| crystal | system | theory | remark | work function of the unfunctionalized surface [eV] |
|---|---|---|---|---|
| pristine (111) facet of Al | ordered monolayer of the phosphonic acid C8H19O3P (R-PO(OH)2 → RPO3* + H2, R = octyl), 4.84 molecules per nm², 1 per cell | optB88-vdW on rev-vdW-DF2 geometries | not checked against measurements; noisy by about 0.05 eV | 4.26 |
| clean RuAl(110) surface | ordered monolayer of the phosphonic acid C6H7O3P (R-PO(OH)2 → RPO3H* + ½ H2, R = phenyl), 3.19 molecules per nm², 2 per cell | BEEF-vdW on rev-vdW-DF2 geometries | not checked against measurements; r2SCAN+rVV10's magnetism here may be an artefact | 4.91 |
| pristine (0001) facet of Ti | ordered monolayer of the carboxylic acid C5H10O2 (R-COOH → RCOO* + ½ H2, R = butyl), 4.49 molecules per nm², 1 per cell | rev-vdW-DF2 | not checked against measurements; r2SCAN+rVV10's magnetism here may be an artefact | 4.59 |